Calculated properties

With r²SCAN+rVV10, we obtain for Na3Ba2US6 in C2/m a calculated VBM–CBM gap of 1.49 eV. Calculations on ZrNb3In2C2 in P3m1 with r²SCAN yield a Zr 4d PDOS at E_F (states/eV/Zr atom) of 0.45, a Nb 4d PDOS at E_F (states/eV/Nb atom) of 0.56, an In 5s PDOS at E_F (states/eV/In atom) of 0.009, an In 5p PDOS at E_F (states/eV/In atom) of 0.15 and a C 2p PDOS at E_F (states/eV/C atom) of 0.059. With r²SCAN, we obtain for CrPd3 in I4/mmm a C_abs/V of a small sphere in water (400–700 nm) of 19 μm²/μm³ and a C_abs/V of a small sphere in water (700–1350 nm) of 4.0 μm²/μm³. Calculations on Y3AgAl3Si2 in P-62m with r²SCAN yield a density of states at the Fermi energy of 0.42 per eV per atom. Calculations on Sc4Au3Ga in R-3m with r²SCAN yield a shortest Sc–Au distance of 2.83 angstrom and a shortest Sc–Ga distance of 2.94 angstrom. Calculations on Hf2Cr3Ir in P63/mmc with r²SCAN yield a total m_s (with SOC) of 1.61 μB per formula unit. With HSE, we obtain for Tl2BiFeO6 in C2/c a calculated smallest direct gap of 2.39 eV and a calculated band-gap energy (incl. SOC) of 2.34 eV. Calculations on RbIn2UBr6 in R3 with r²SCAN+U yield a ΔE to next VB (same spin) of 0.00 eV and a magnitude of the VBM offset between spin channels of 1.17 eV. With r²SCAN, we obtain for Hf2CoIrAs2 in Pm an average volume per atom of 17.5 Å³ per atom. With r²SCAN, we obtain for CuZnSn in F-43m a C_abs/V of a small sphere in water (400–700 nm) of 9.5 μm²/μm³ and a C_abs/V of a small sphere in water (700–1350 nm) of 4.4 μm²/μm³. With r²SCAN, we obtain for LaY14In in Amm2 a resistivity–mean free path product along the worst axis of 66.9 ×10⁻¹⁶ Ω m² and a current spin polarization of 1 %. Calculations on SrLaMg2 in P4/mmm with r²SCAN yield a reflectance dip wavelength of 450 nm and a reflectance at the dip of 49 %. Calculations on La6Ag2In in Immm with r²SCAN yield a 5d orbital population per La atom (occupied states) of 2.2, a DOS-weighted average of E − E_F over occupied La 5d states of -1.16 eV, a 4f orbital population per La atom (occupied states) of 0.1, a DOS-weighted average of E − E_F over occupied La 4f states of -0.93 eV, a 4d orbital population per Ag atom (occupied states) of 9.7 and a DOS-weighted average of E − E_F over occupied Ag 4d states of -5.26 eV. Calculations on CaNi2Ga2B in P4/mmm with r²SCAN yield an EFG V_zz (B) of 1.92 ×10²¹ V/m², a η_Q(B) of 0.00, a magnitude of e²qQ/h at the B site of 1.88 MHz and a frequency of the uppermost B NQR line of 0.942 MHz. Calculations on Ba4Cu in Cmce with r²SCAN+rVV10 yield an elastic stiffness constant C11 of 22.8 GPa, an elastic stiffness constant C12 of 5.9 GPa, an elastic stiffness constant C13 of 6.1 GPa, an elastic stiffness constant C22 of 20.1 GPa, an elastic stiffness constant C23 of 5.3 GPa and an elastic stiffness constant C33 of 19.9 GPa. Calculations on Ca2ScMgO in P4/mmm with r²SCAN yield an unscreened plasma energy of the conduction electrons of 2.82 eV, a minimum unscreened ħω_p over polarizations of 2.36 eV, a lowest bulk plasmon energy of 8.09 eV, a quasi-static Q_LSPR (−ε_1/ε_2) at 633 nm of 0.12, an α_s (opaque sample) of 50 % and a daylight transmission at 10 nm thickness of 43 %.